DFT results

r2SCAN gives Mn3Se4 (space group Fd-3m) (on the lattice of Ni3Se4) a magnetic moment of 1.72 μB per atom.

HSE06 gives Be2STe3Zn2 (space group R3m) (+1.12% [11-20]/[0001] shear strain) a calculated E_g^dir of 1.681 eV, an E(ε) − E(0) of 0.273 meV per atom and a τ of 0.335 GPa.

rVV10 predicts that C4H9PO4Se (space group Pc) has an atomic volume of 11.2 Å³/atom.

HSE06 predicts that CsNa2RbSSe (space group C2) has a unit cell dimension a of 9.712 Å, a cell parameter along the b axis of 15.78 Å, a unit cell dimension c of 6.860 Å, a calculated density of 3.350 g/cc and a mean NN distance of 3.099 Å.